compound	symmetry	system	theory	result
pentatitanium trisilicide	P6$_3$/mcm, No. 193	Cr at the Ti position, energetically preferred site among the inequivalent ones	r2SCAN meta-GGA	magnetic moment on the Cr atom 0 μB; relaxation volume ΔV$_{rel}$ -7.6 Å³; closest Cr-Ti contact 2.50 Å; closest Cr-Si contact 2.55 Å
ZrSi2	Cmcm	Cr migration by the vacancy mechanism, on Zr's site, paired with a vacancy of Zr, axes c < a < b	optB86b-vdW on r²SCAN geometries	Cr magnetic moment at the saddle point 1.48 μB